Simulation summary

- Mn6CN2(11-20) surface (space group P-31m), 7.1 Å film: DFT-r2SCAN (remark: doubtful) surface energy 1.83 J/m2
- Co2Ni7 (space group P-31m), (11-20) surface, 8.5 Å film: DFT-PBEsol surface energy 2.73 J/m2
- Co2PtNi3(0001) surface (space group R-3m), 12.4 Å film: DFT-r2SCAN work function 4.81 eV
- HfSnS2Te2 (space group P-3m1): r2SCAN+rVV10 (remark: doubtful) density of states within about 0.4 eV of the Fermi level 0.182 states/eV per atom
- Mg3PdAu(001) surface (space group Cmcm), 9.4 Å film: DFT-PBEsol surface energy 1.02 J/m2
- Zr2Ta3Ge4(010) surface (space group P21/c), 6.9 Å film: r2SCAN+SOC (remark: doubtful: it includes the strain energy of another functional's geometry) surface energy 2.26 J/m2
- TiAu2Zn2 (space group Cmcm), neutral Ti_{Au} center (next to 2 Au, 2 Ti and 8 Zn), 30-atom cell, from the pure elements: MS0 (remark: doubtful: it includes the strain energy of another functional's geometry) defect formation energy 0.73 eV
- ZnInNO (space group Pca21): DFT-PBEsol volume 13.6 Å³/atom
- Ta2Sn(101) surface (space group I4/mmm), 9.8 Å film: TM (remark: doubtful: it includes the strain energy of another functional's geometry) surface energy 2.82 J/m2
- ErPdAsP(100) surface (space group P4/nmm), 5.8 Å film: DFT-PBEsol surface energy 1.25 J/m2
- InGeS3 (space group C2/m): HSE06+D3(BJ) (remark: doubtful) hole mass (harmonic mean over directions) 0.827 m_e
- PbSnTe2(11-20) surface (space group R3m), 8.8 Å film: DFT-PBEsol ionization energy 4.52 eV
- Fe2Ge3 (space group P-4c2), neutral Ge vacancy (5-fold site), 40-atom cell: DFT-PBEsol net spin moment of the cell 3.926 μB, largest spin moment on one atom 1.209 μB
- Ca2SnS2O2 (space group Pbam): DFT-PBEsol (remark: doubtful: the cell and its end members may not have kept one structure) energy of mixing from Ca2SnO4 and Ca2SnS4 in the Pbam structure 189.6 meV/atom
- GaAl4P4As (space group Imm2), (010) surface, 9.7 Å film: mTASK electron affinity 3.80 eV
- Ca3Pt4Ga2(010) surface (space group C2/m), 6.4 Å film: DFT-r2SCAN surface energy 1.13 J/m2